crystal & symmetry & case & functional & remark & result \\
\hline
monoclinic zirconium dioxide & - & nearest-neighbor $\mathrm{V_{O}}$–$\mathrm{Ti_{Zr}}$ pair, charge -1, spin 1/2, on the O site with 3 Zr at a mean 2.09 Å, about C1 symmetry, nucleus: O with 2 Zr at 2.03 to 2.12 Å and 1 Ti at 2.04 Å, 2.04 Å from the atom with the most spin & DD-PBE0 on HSE06 geometries & the sign means little, as η is near 1 & ¹⁷O quadrupole coupling constant -0.64 MHz \\
monoclinic hafnia & - & nearest-neighbor $\mathrm{Sc_{Hf}}$–$\mathrm{S_{O}}$ pair, charge 0, spin 1/2, on the O site with 3 Hf at a mean 2.08 Å, about C1 symmetry, nucleus: O with 3 Hf at 2.08 to 2.15 Å, 2.99 Å from the atom with the most spin & r2SCAN on HSE06 geometries & this charge is never the stable one & ¹⁷O quadrupole coupling constant 1.63 MHz; net spin within the atom's Voronoi cell 0.029 electrons \\
HZO & Pc & $\mathrm{Co_{Hf}}$ defect, polar orthorhombic phase, Hf and Zr in alternate (001) planes, charge +1, spin 1, about C1 symmetry, nucleus: O with 1 Co at 1.85 Å and 2 Zr at 2.09 to 2.21 Å, 1.85 Å from the atom with the most spin & r2SCAN on HSE06 geometries & a lower, rearranged state exists; the ground state is unsure & ¹⁷O quadrupole coupling constant -6.48 MHz; net spin within the atom's Voronoi cell 0.046 electrons \\
alpha-quartz silicon dioxide & P3$_{2}$21 & nearest-neighbor $\mathrm{Ga_{Si}}$–$\mathrm{As_{Si}}$ pair, charge -1, spin 1/2, about C1 symmetry, nucleus: O with 1 Si at 1.62 Å and 1 As at 1.88 Å, 1.88 Å from the atom with the most spin & r2SCAN on HSE06 geometries & this charge is never the stable one; the sign means little, as η is near 1 & ¹⁷O quadrupole coupling constant 5.04 MHz \\